r2SCAN+rVV10 gives the reaction Zn-O + HF → Zn-F + H-O of one molecule with one Zn-O bond in Zn2SiO4 in the amorphous state (at one 1.95 Å bond picked as typical, with the attacked Zn bonded to 4 O, and the leaving O to 1 Si and 2 Zn at angles of 109° and 135° to the bond, before the molecule comes) (remark: a learned potential made the glass) a net atomic charge on the attacked Zn (Bader) of 1.37 e and an atoms-in-molecules (AIM) net charge of the leaving oxygen of -1.47 e.

r2SCAN+rVV10 gives the reaction Zn-O + H2 → Zn-H + H-O of one molecule with one Zn-O bond in InGaZnO4 in the amorphous state (at one 2.05 Å bond picked for a low transition state, with the attacked Zn bonded to 4 O, and the leaving O to 2 Ga and 2 Zn at angles of 99°, 113° and 126° to the bond, at the transition state) (remark: a learned potential made the glass; other bonds change too; reducing the cations instead may be far more favourable) a net atomic charge on the attacked Zn (Bader) of 1.25 e, an atoms-in-molecules (AIM) net charge of the leaving oxygen of -1.25 e, a Bader effective charge of the attacking H atom from the molecule of -0.31 e and a Bader charge of the transferred hydrogen of 0.34 e.